We ran DFT (PBE) on GeHf4O16SiSn2 (P-4m2, No. 115) (+0.8% axial strain in the [110] direction) and found that its computed minimum direct energy gap is 3.484 eV.

We ran PBE0@PBE on BeZnO2 (P3m1) (-1.5% biaxial strain in the (0001) plane) and found that its computed minimum direct energy gap is 4.614 eV.